Within r2SCAN+rVV10, CaCu2SiAs (space group I4mm, no. 107) is found to have a density of states within about 0.2 eV of the Fermi level of 0.200 states/eV per atom.
AgInP2Se5S (space group P1, no. 1) was studied in r2SCAN+D3(BJ)-ATM+SOC, where its volume equals 24.6 Å³ per atom.
LiPtGa2 (space group Fm-3m) was studied in DFT-PBEsol (remark: without LO-TO splitting), where its top optical phonon equals 350 cm⁻¹.
B1 magnesium selenide ([001] axis strained uniaxially by +2.4%) was studied in DFT-PBEsol, where its lowest optical phonon at the zone centre (negative if imaginary) equals 141.3 cm⁻¹, its mean electronic relative permittivity equals 6.645, its long-wavelength refractive index (mean over directions) equals 2.578 and its birefringence (extraordinary less ordinary index) equals 0.020. When unstrained MgSe (halite type, Fm-3m) is measured, the refractive index is 2.48 (at 589 nm). When unstrained MgSe (rock-salt, Fm-3m) is measured, the electronic permittivity is 5.95.
Within N12-SX, Cu3TaS3Te (space group R3m, no. 160) is found to have a calculated band gap of 2.53 eV.
ScMn5 (space group F-43m) was studied in PBEsol+DMFT (remark: not the ground state), where its largest lasting moment of a d shell in the paramagnet equals 3.846 μB and its largest instantaneous moment of a d shell equals 3.937 μB.
VTiCN (space group P2/m, no. 10) was studied in DFT-r2SCAN, where its energy of formation equals -1.21 eV per atom.
sodium calcium aluminum hydride (NaCaAlH6) (space group F-43m, no. 216) (cell parameters taken from NaSrAlH6) was studied in DFT-r2SCAN, where its mean distance to the nearest neighbour equals 1.935 Å and its mean distance from the Ca site to its 12 nearest neighbours equals 2.615 Å.
TaWMo2C4 (space group P3m1) was studied in SOGGA, where its volume equals 10.4 Å³ per atom.
Within DFT-PBEsol, calcium arsenide (Ca3As2) (space group P-3m1, no. 164) (remark: doubtful) is found to have a static permittivity of 17.1.
Within DFT-r2SCAN, Mg8SeSTe6 (space group Pm, no. 6) is found to have a volume of 31.2 Å³ per atom.
Within DD-r2SCANH, ZnCd4S2Se3 (space group R3m) (-2% biaxial strain in the (0001) plane) is found to have a calculated band gap of 1.91 eV.
calcium lanthanum silicide (CaLaSi2) (space group Amm2, no. 38) was studied in SCAN, where its density of states within about 0.2 eV of the Fermi level equals 0.597 states/eV per atom and its mean Fermi velocity equals 3.163 10⁵ m/s.
lanthanum lutetium oxide (LaLuO3) (space group P-6m2, no. 187) was studied in DFT-PBEsol, where its mean electronic relative permittivity equals 3.743, its long-wavelength refractive index (mean over directions) equals 1.935 and its birefringence (extraordinary less ordinary index) equals 0.275.
mercury tin zinc telluride (HgSn2ZnTe4) (space group C2/m, no. 12) was studied in SOGGA, where its volume equals 27.0 Å³ per atom.
the Co-Ag compound Co2Ag3 (space group R-3m, no. 166) was studied in DFT-PBEsol, where its density of states within about 0.2 eV of the Fermi level equals 1.018 states/eV per atom, its spin polarisation near the Fermi level equals -71.65 %, its shear modulus (Hill average) equals 52.73 GPa, its Young's modulus (Hill average) equals 141.5 GPa, its elastic constant C11 equals 255.0 GPa and its elastic constant C12 equals 126.5 GPa.